{"formula": "ScW2B6", "sg": "P6/mmm, hexagonal", "xc": "r²SCAN", "calculated band gap [eV]": 0.00}
{"formula": "Na7B3N3Cl7", "sg": "Pmm2, orthorhombic", "xc": "DD-RSH-CAM", "calculated band gap [eV]": 7.48}
{"formula": "BaTa2O6", "sg": "P-31m, trigonal", "xc": "DD-r2SCANH with spin-orbit coupling", "calculated band gap [eV]": 7.19, "lab value": "BaTa2O6 (orthorhombic): band gap = 4.1 eV"}
{"formula": "CaYSi4N7", "sg": "P63, hexagonal", "xc": "DD-r2SCANH with spin-orbit coupling", "calculated band gap [eV]": 5.19}
{"formula": "Ba2Sr2Nb3O10", "sg": "I4/mmm, tetragonal", "xc": "r2SCAN+rVV10", "calculated band gap [eV]": 0.00}
{"formula": "NaLiMgS2", "sg": "P3m1, trigonal", "xc": "HSE", "calculated band gap [eV]": 3.95}
{"formula": "InBO2", "sg": "Cmc21, orthorhombic", "xc": "r2SCAN+rVV10", "calculated band gap [eV]": 1.51}
{"formula": "ThIr4B4", "sg": "P42/n, tetragonal", "xc": "r²SCAN", "calculated band gap [eV]": 0.00}